DFT results

r2SCAN + Landauer transport predicts that F interstitial at the asymmetric 70° (10 -6 -4 1)/(8 -6 -2 -9) grain boundary in hcp Ru (site ranked 1 of 79 from the most stable by a learned potential, 0.99 solute atoms per nm²) (remark: this method missed its lab check on pure metals' clean boundaries; the solute changed the boundary's structure) has a specific resistance added to the clean boundary's of 0.003 fΩ m², a specific resistance of 0.763 fΩ m², a mean electron reflection probability (incident from the (10 -6 -4 1) grain) of 51.7 %, a mean electron reflection probability (incident from the (8 -6 -2 -9) grain) of 57.5 % and a Landauer conductance per area of 0.7159 ×10¹⁵ S/m².
r2SCAN + Landauer transport gives Cu at the Σ9 (221)[1-10] symmetric tilt boundary in face-centred cubic Rh (substituting for Rh, 4.62 solute atoms per nm²) (remark: this method missed its lab check on pure metals' clean boundaries; may not be converged) a specific resistance added to the clean boundary's of 0.163 fΩ m², a specific resistance of 0.567 fΩ m², a mean electron reflection probability of 56.1 % and a Landauer conductance per area of 0.9895 ×10¹⁵ S/m².
LAK + Landauer transport predicts that the H-doped Σ3 (110) twist grain boundary of bcc Mo (interstitial, 2.37 solute atoms per nm²) (remark: the same calculation in r2SCAN missed its lab check on pure metals' clean boundaries; may not be converged) has a specific resistance added to the clean boundary's of 0.043 fΩ m², a specific resistance of 0.835 fΩ m², a mean electron reflection probability of 48.1 % and a Landauer conductance per area of 0.5765 ×10¹⁵ S/m².
PBEsol + Landauer transport gives P at the Σ11 (113)[1-10] symmetric tilt grain boundary in fcc Cu (substituting for Cu, 4.72 solute atoms per nm²) (remark: the same calculation in r2SCAN missed its lab check on pure metals' clean boundaries; may not be converged) a specific resistance added to the clean boundary's of 0.362 fΩ m², a specific resistance of 0.427 fΩ m², a mean electron reflection probability of 32.7 % and a Landauer conductance per area of 0.7650 ×10¹⁵ S/m².
PBEsol + Landauer transport gives interstitial O at the asymmetric 52.2° grain boundary (3 -4 0)/(2 -11 10) (Σ75) in CsCl-type NiAl (site ranked 100 of 141 from the most stable by a learned potential, 0.81 solute atoms per nm²) (remark: the same calculation in r2SCAN missed its lab check on pure metals' clean boundaries; may depend on the cell's size; may not be converged) a specific resistance added to the clean boundary's of 0.069 fΩ m², a specific resistance of 0.757 fΩ m², a mean electron reflection probability (incident from the (3 -4 0) grain) of 43.7 %, a mean electron reflection probability (incident from the (2 -11 10) grain) of 44.1 % and a Landauer conductance per area of 0.5798 ×10¹⁵ S/m².
r2SCAN + Landauer transport predicts that P substituting for Ru at the Σ3 (112)[1-10] symmetric tilt grain boundary in CsCl-type RuAl (1.15 solute atoms per nm²) (remark: this method missed its lab check on pure metals' clean boundaries; may not be converged) has a specific resistance added to the clean boundary's of 0.348 fΩ m², a specific resistance of 1.00 fΩ m², a mean electron reflection probability of 57.7 % and a Landauer conductance per area of 0.5754 ×10¹⁵ S/m².
PBEsol + SOC + Landauer transport gives Al at the Σ9 (221)[1-10] symmetric tilt boundary in face-centred cubic Ir (substituting for Ir, 2.25 solute atoms per nm²) (remark: the same calculation in r2SCAN missed its lab check on pure metals' clean boundaries; may not be converged) a specific resistance added to the clean boundary's of 0.173 fΩ m², a specific resistance of 0.845 fΩ m², a mean electron reflection probability of 61.3 % and a Landauer conductance per area of 0.7252 ×10¹⁵ S/m².